Computed values

## unsupported 5-cation-layer Hf0.5Zr0.5O2 (101) slab cleaved from the tetragonal P42/nmc phase, Miller indices referred to a 3.6 × 3.6 × 5.2 Å cell, alternating Hf and Zr planes, 1 O each replaced by 2 Cl per surface per 45 Å² cell
PBEsol on r2SCAN+rVV10 geometries results
remark: not checked against measurements
surface energy (mean of both faces, relative to the crystal and free HCl and H2O at 0 K): 0.5 J/m2
energy relative to the bulk monoclinic (P21/c) phase and free HCl and H2O at 0 K: 248.3 meV per cation
energy of the crystal that it was cut from relative to the bulk monoclinic (P21/c) phase: 106.6 meV per cation
energy change from the bare film (per O replaced by 2 Cl, taking up HCl and giving off H2O, negative if favorable): -2.008 eV
magnitude of the difference between its faces' vacuum levels: 0.01 eV

## (11-20)-cut slab of B4 (wurtzite, P63mc) ZnO with 10 cationic layers and vacuum on both sides, after adsorption of 3 HF per 29 Å² on each of the two surfaces
r2SCAN+rVV10 results
remark: not checked against measurements
surface energy (mean of both faces, relative to the crystal and free HF at 0 K): -1.2 J/m2
energy relative to the bulk wurtzite (P63mc) phase and free HF at 0 K: -221.5 meV per cation
energy change from the bare film (per HF taken up, negative if favorable): -1.555 eV

## vacuum-separated HfO2 (100) slab containing 6 cation planes and constructed from the antipolar orthorhombic structure (space group Pbca), indexed in a 10.0 × 5.2 × 5.0 Å basis, double-sided HF adsorption, 2 per side per 26 Å² cell
PBEsol on r2SCAN+rVV10 geometries results
remark: not checked against measurements
surface energy (mean of both faces, relative to the crystal and free HF at 0 K): -0.8 J/m2
energy relative to the bulk monoclinic (P21/c) phase and free HF at 0 K: -184.8 meV per cation
energy of the crystal that it was cut from relative to the bulk monoclinic (P21/c) phase: 42.3 meV per cation
energy change from the bare film (per HF taken up, negative if favorable): -2.280 eV

## a free-standing (111) film of 5 cation layers cut from non-polar orthorhombic (Pbcn) ZrO2, indexed on a 5.0 × 5.6 × 5.2 Å cell, with 1 HF taken up on each face per 48 Å² cell
r2SCAN on r2SCAN+rVV10 geometries results
remark: not checked against measurements; the Pbcn crystal isn't quite a minimum; it may have no barrier to the lower form; only metastable
surface energy (mean of both faces, relative to the crystal and free HF at 0 K): 0.5 J/m2
energy relative to the bulk monoclinic (P21/c) phase and free HF at 0 K: 281.4 meV per cation
energy change from the bare film (per HF taken up, negative if favorable): -2.424 eV

## freestanding anatase-phase (I41/amd) TiO2 nanosheet with (112) faces and 6 cation layers, after adsorption of 2 H2O per 29 Å² on each of the two surfaces
r2SCAN on r2SCAN+rVV10 geometries results
remark: the same calculation in r2SCAN+rVV10 missed its lab check
surface energy (mean of both faces, relative to the crystal and free H2O at 0 K): -0.3 J/m2
energy change from the bare film (per H2O taken up, negative if favorable): -1.187 eV

## ZrSi2(011) (Cmcm), outer planes as cut: Zr/Si2/Zr/Si at depths of 0.0/0.5/1.0/1.2 Å, axes: 3.7 × 14.8 × 3.7 Å
r2SCAN+rVV10//rev-vdW-DF2 results
remark: not checked against measurements
surface energy (at mid-range chemical potentials): 2.0 J/m2

## (100)-cut slab of B1-MgO (Fm-3m) with 6 cationic layers and vacuum on both sides, without adsorbed species
r2SCAN+rVV10 results
remark: not checked against measurements
surface energy (mean of both faces): 1.3 J/m2
energy relative to the bulk rock salt (Fm-3m) phase: 233.9 meV per cation
magnitude of the difference between its faces' vacuum levels: 0.01 eV

## WSi2, (3 2 -1) face, C11b structure, unreconstructed, vicinal to (110), lowest-energy edge termination in PBEsol at midway chemical potentials, whose least coordinated atom is Si with 5 neighbours, stoichiometric
LDA on rescaled PBEsol geometries results
remark: not checked against measurements
surface energy: 2.7 J/m2

## Ni2Si(111) (Pnma), outer planes as cut: Si/Si/Ni2/Si at depths of 0.0/0.2/0.4/0.6 Å, axes: 5.0 × 3.7 × 7.0 Å
RPBE//rev-vdW-DF2 results
remark: not checked against measurements
surface energy (at mid-range chemical potentials): 1.8 J/m2

## AlNi (Pm-3m), (2 2 -1) face, unreconstructed stepped surface with (110) terraces, edge termination favoured by PBEsol at midpoint chemical potentials, minimum coordination number 7 (on Al), Al-enriched by 0.5 atoms per period vs. bulk and terraces
GGA-PBEsol results
remark: not checked against measurements
surface energy (chemical potentials midway between the pure elements' limits): 2.0 J/m2

## TiSi (Pnma), (010) surface, axes: 6.5 × 3.6 × 5.0 Å
RPBE//rev-vdW-DF2 results
remark: not checked against measurements
surface energy: 1.7 J/m2